compound	symmetry	case	method	result
Ge<sub>3</sub>F<sub>8</sub>	P2<sub>1</sub>/c, monoclinic	-	r2SCAN+rVV10	vibrational free energy (50 K) 51 meV/atom; vibrational free energy (100 K) 49 meV/atom; vibrational free energy (200 K) 35 meV/atom; vibrational free energy (298 K) 13 meV/atom; vibrational free energy (600 K) -93 meV/atom; vibrational free energy (1000 K) -292 meV/atom
Mg<sub>2</sub>VF<sub>6</sub>	P4<sub>2</sub>/mnm, tetragonal	temp. 600 K	r2SCAN+U	frequency below which heat is carried (50%) 109 cm-1; frequency below which heat is carried (90%) 264 cm-1
La<sub>2</sub>MnZnAs<sub>2</sub>O<sub>2</sub>	P-4m2, tetragonal	temp. 300 K	DFT (r2SCAN)	frequency below which heat is carried in 100 nm grains (50%) 76 cm-1; frequency below which heat is carried in 100 nm grains (90%) 339 cm-1
MgGa2SnAs4	I-42m	-	r2SCAN+rVV10	vibrational free energy (50 K) 32 meV/atom; vibrational free energy (100 K) 28 meV/atom; vibrational free energy (200 K) 9 meV/atom; vibrational free energy (298 K) -21 meV/atom; vibrational free energy (600 K) -154 meV/atom; vibrational free energy (1000 K) -391 meV/atom